Simulation summary

According to r2SCAN+rVV10, the reaction Ru(CO)3(tmm·H)* + H2 → RuH(CO)3* + tmm·H2 on a-SiO2 (4.1 OH/nm²) after the reaction O-H* + Ru(tmm)(CO)3 → O-Ru(CO)3(tmm·H)* (in-plane cell area 1.45 nm²) (remark: one patch of a glass that a learned potential made; the slab has a lower form) has a length of the new Ru-H bond in the product of 1.61 Å.